We ran MACE-MPA-0 (machine-learned potential) on zirconium disulfide in Fm-3m, cubic and found that its cell volume per atom is 20.5 Å³/atom.

When CoVSe4 in Cmmm (at 10 GPa) is calculated with AM05, the cell volume per atom is 17.1 Å³/atom.

When HfMnSi in Pnma is calculated with PET-OMat-S (machine-learned potential), the cell volume per atom is 15.1 Å³/atom.

We ran SevenNet-l3i5 (machine-learned potential) on HfZrSe4 in P2_1/m, monoclinic (under uniaxial strain of -1% in the [100] direction) and found that its cell volume per atom is 23.3 Å³/atom.

When Tl2Ti3MnO9 in C2/m is calculated with PBE+U, the cell volume per atom is 14.3 Å³/atom.

We ran PBE on PtNiAl2 in Pmn2_1, orthorhombic and found that its cell volume per atom is 14.1 Å³/atom.

We ran PBE on In2Al5 in R-3m and found that its cell volume per atom is 19.8 Å³/atom.

When MnCoNi2 in Pmmm, orthorhombic (under uniaxial strain of +1.5% in the [010] direction) is calculated with PET-OMat-S (machine-learned potential), the cell volume per atom is 11.4 Å³/atom.